Simulation summary

Compound  Symmetry  System  Method  Remark  Result
ordered Cd0.2Hg0.8S0.8Se0.2  R3m, #160  -  DFT-PBEsol  -  lowest ω_opt(Γ) (< 0 if imaginary) 19.10 cm⁻¹
CdInO4Sc  R3m, #160  -  SCAN0  -  calculated band-gap energy 3.7 eV
ordered Mg0.5Zn0.25Cd0.25Se  Cm, #8  +3% (010) biaxial strain  DFT-r2SCAN  -  a-axis length 14.34 Å; lattice constant b 4.084 Å; c-axis length 7.466 Å; D_calc 4.183 g/cm^3; average nearest-neighbor distance ⟨d_NN⟩ 2.554 Å; shortest Se–neighbor distance in the first coordination shell 2.500 Å
Ag2HfHgSTe3  Cm, #8  -  DFT-PBEsol  -  lowest ω_opt(Γ) (< 0 if imaginary) 21.69 cm⁻¹
SrSb  Immm  -  DFT-PBEsol  -  mean density of states in a window of roughly ±0.2 eV centred on E_F 0.250 states/eV per atom; average band velocity magnitude at E_F 3.812 10⁵ m/s
Ag4AlCa  F-43m, #216  -  DFT-PBEsol  -  mean density of states in a window of roughly ±0.2 eV centred on E_F 0.479 states/eV per atom; modulus of rigidity (Hill average) 25.47 GPa; Hill-averaged Young's modulus 69.48 GPa; C11 110.1 GPa; C12 72.68 GPa; C44 31.29 GPa
IrW3  Pm-3n, #223  constrained to the Cr3Ir lattice  DFT-r2SCAN  doubtful  lowest ω_opt(Γ) (< 0 if imaginary) 137.8 cm⁻¹
Cs2F6NaRh  Fm-3m, #225  +4.5% (001) biaxial strain  r²SCAN50  -  calculated direct gap E_g,dir 8.816 eV
AlB4N5  I-4m2  -  PET-OMAD-S (machine-learned potential)  -  enthalpy of formation -1.2 eV/atom
Cl4Pb  I-42m, #121  at 1.5 GPa  HSE06+D3  without LO-TO splitting  highest phonon wavenumber at q = 0 (without LO–TO splitting) 347 cm⁻¹
ordered Hg0.4Zn0.6S  R3m, #160  ε_[11-20] = +2%, uniaxial  SevenNet-l3i5 (machine-learned potential)  -  cell volume per atom 23 Å3/atom
2H-YCuO2  P63/mmc  -  GW (G0W0@r²SCAN)  -  calculated direct gap E_g,dir 3.737 eV
Co2Ge2La  I4/mmm, #139  -  DFT-HSE06  without LO-TO splitting  highest phonon wavenumber at q = 0 (without LO–TO splitting) 293 cm⁻¹
AlGaF6  R-3  -  DFT-PBEsol  -  cell volume per atom 11 Å3/atom
Nb2V2CN3  Pm  -  PET-MAD-S 1.6 (machine-learned potential)  -  enthalpy of formation -1.1 eV/atom
ordered Cs0.5Rb0.5AlS2  C2, #5  ε_[010] = -1%, uniaxial  mBJ  -  calculated direct gap E_g,dir 5.201 eV
NbO4Y  C2/m, #12  -  r²SCAN+D3(BJ)-ATM  doubtful: it includes the strain energy of another functional's geometry  enthalpy of formation -3.4 eV/atom
SSb2Sn2Te4  P-3m1, #164  -  r²SCAN+rVV10  -  cell volume per atom 31 Å3/atom
CaCrMnP2  I-4m2  +3% biaxial strain in the (100) plane  DFT-r2SCAN  -  calculated band-gap energy 0.0 eV
InRu2Ta  Fm-3m, #225  -  PBEsol+DMFT  -  largest screened d-shell local moment in the paramagnetic phase 0.056 μB; maximum instantaneous local moment of a d shell 1.461 μB; ratio of the quasiparticle effective mass to the band mass 1.155
CuTa2W2  I4/mmm, #139  -  DFT-r2SCAN  -  cell volume per atom 16 Å3/atom
Ce3CrN  Pm-3m, #221  constrained to the Ce3AlN lattice  PBEsol+SOC  -  mean density of states in a window of roughly ±0.2 eV centred on E_F 2.533 states/eV per atom; highest spin magnetic moment among all atomic sites 3.394 μB; magnitude of the largest atomic orbital magnetic moment 0.212 μB
Bi2Cs2Ga2O  C2/m, #12  -  DFT-PBEsol  -  enthalpy of formation -0.7 eV/atom
BaAl2Se4  Cccm  on the lattice of BaAl2S4  DFT-HSE06  -  calculated direct gap E_g,dir 3.853 eV
Co4MgSc  F-43m, #216  -  DFT-PBEsol  -  mean density of states in a window of roughly ±0.4 eV centred on E_F 1.147 states/eV per atom; spin polarization P close to the Fermi level -51.61 %; modulus of rigidity (Hill average) 54.86 GPa; Hill-averaged Young's modulus 145.9 GPa; C11 194.7 GPa; C12 117.5 GPa
RuTi2Zr  P4/mmm, #123  -  DFT-PBEsol  -  C13 91.73 GPa; C33 204.3 GPa; C44 69.77 GPa; ħω_p (directional average) 4.657 eV; Drude ħω_p (ab-plane component) 5.029 eV; intraband plasma frequency ω_p (E ∥ c) 3.803 eV
Ag3AuInSn  P3m1, #156  -  DFT-PBEsol  -  lowest ω_opt(Γ) (< 0 if imaginary) 34.00 cm⁻¹
Fe2Si  P-3m1  +1% biaxial strain in the (0001) plane, other dimensions held  SevenNet-l3i5 (machine-learned potential)  -  total energy per atom referenced to zero strain 3.942 meV/atom; average in-plane normal stress (+ tensile, − compressive) 5.729 GPa
Au2CuZn  P4/mmm  -  MACE-MPA-0 (machine-learned potential)  doubtful: it relaxed to a cell whose proportions differ from the given one's by over 8%  lowest ω_opt(Γ) (< 0 if imaginary) 67.04 cm⁻¹
Ga2SeTe2  Imm2, #44  at 2 GPa  DFT-r2SCAN  without LO-TO splitting  highest phonon wavenumber at q = 0 (without LO–TO splitting) 273 cm⁻¹
Ga2N3Sc  Immm, #71  -  DFT-HSE06  -  calculated direct gap E_g,dir 3.072 eV
CuKMgSe2  P2/c, #13  at 2 GPa  DFT-PBEsol  -  cell volume per atom 23 Å3/atom